DFT results

polar Pca2₁ phase of ZrO2 with 6.25 cat.% Y and compensating vacancies on 1.56% of O sites, ε = -2% (biaxial), (001) film, Zr30Y2O63 SQS supercell, uniform P reversal along the tetragonal-mediated path; DFT-r2SCAN (remark: the same calculation in r2SCAN+rVV10 missed its lab check; real films switch at far lower fields); intrinsic coercive field from the maximum slope of the switching path, forward 7.6 MV/cm; backward intrinsic coercive field (maximum-slope estimate from the switching path) 5.6 MV/cm
pristine W(100), one impact of a neutral 15 eV He atom, incident along the normal, on a line that passes 1.19 Å from W at the top and 1.11 Å from W 1.5 Å below the top, slab at 0 K; r2SCAN molecular dynamics (remark: not checked against measurements; one trajectory, not a mean); kinetic energy of the scattered He 13.53 eV; reflected He energy as a percentage of its incident energy 90.2 %; He reflection angle (from the surface normal) 43 degrees; change in flight direction of the He projectile on reflection 137 degrees
gas-phase reaction Ru(CH3)Cp(CO)2 → Ru(CH3)Cp(CO) + CO; ωB97M(2)//PBE0-D3(BJ) (remark: the same calculation in ωB97M-V missed its lab check); ΔH_rxn at 298 K 212.6 kJ mol⁻¹
Cu (copper) (space group Fm-3m, no. 225), stretched along [111], otherwise unconstrained; DFT-r2SCAN (remark: past the first instability in r2SCAN); frequency of the softest non-translational phonon mode in a small supercell under 12.5% tensile strain (negative values denote imaginary modes) 1.47 THz; frequency of the softest non-translational phonon mode in a small supercell under 15% tensile strain (negative values denote imaginary modes) 0.52 THz; frequency of the softest non-translational phonon mode in a small supercell under 17.5% tensile strain (negative values denote imaginary modes) -1.14 THz
w-ZnO with 4.17% Sc and 2.08% compensating vacancies on the cation sublattice, fully relaxed, single Zn45Sc2O48 SQS; r2SCAN+rVV10 (remark: not checked against measurements); static dielectric tensor component ε_11 = ε_22 at constant strain (3 ∥ c) 8.70; static relative permittivity ε_r along c at constant strain 11.35
low-density amorphous structure of InGaZnO4 at 4.75 grams per cubic centimetre, In atom (neighbours O at 2.10, 2.12, 2.16, 2.18 and 2.26 Å; nearest metal Zn at 2.88 Å; 2.52 Å from the defect) at an O vacancy (charge +1; the missing O was bonded to 3 In; nearest metals In at 2.1 Å, In at 2.3 Å, In at 2.5 Å, Ga at 3.2 Å and Zn at 3.6 Å); HSE06 on r2SCAN geometries (remark: a learned potential made the glass; it may ionize in a larger cell; this form is never the stable one in HSE06); spin-up minus spin-down s-electron count in the atomic PAW sphere 0.029 electrons; p contribution to the atom's net spin in its projector augmented-wave (PAW) sphere 0.006 electrons; d-projected spin population within the atomic PAW sphere 0.003 electrons
Cu2O (cuprous oxide) (space group Pn-3m, no. 224), Hf substituting for Cu, μ_i = μ_i(pure element) for every species; r2SCAN with HSE06 band edges (remark: not checked against measurements); midgap formation energy -2.03 eV; defect charge state q (E_F at midgap) 1 e
amorphous In-Ga-O with In:Ga = 1:1, O atom (neighbours Ga at 1.81 Å (which has 4 O), In at 2.06 Å (6 O), In at 2.30 Å (6 O); 2.9 Å from the defect) at an O vacancy (charge 0; the missing O was bonded to 1 In and 2 Ga; nearest metals Ga at 1.6 Å, In at 2.2 Å, Ga at 3.1 Å, Ga at 3.7 Å and In at 3.8 Å), spectral broadening 1 eV, measured ZnO peak used as the energy calibration standard; r2SCAN with half a core hole (remark: such values missed their lab check; a learned potential made the glass); oxygen K-edge XAS onset (0.25 Mb cross-section threshold) 531.89 eV; O K-edge XAS centroid (528–548 eV) 538.26 eV; O K-edge XANES peak energy (peak 1 of 3) 534.4 eV; E_peak (O K-edge XAS, 2nd of 3 peaks) 537.2 eV; O K-edge XAS peak energy E_peak (3rd of 3) 545.0 eV